Calculated properties

With Stillinger-Weber (force field), we obtain for rhombohedral Zn<sub>5</sub>HgS<sub>4</sub>Te<sub>2</sub> (space group R3, rhombohedral) an average volume per atom of 23.7 Å³/atom.

Calculations on tetragonal Sr<sub>2</sub>TeSe<sub>2</sub> (space group I4/mmm, tetragonal) with GGA-PBEsol yield an average volume per atom of 29.7 Å³/atom.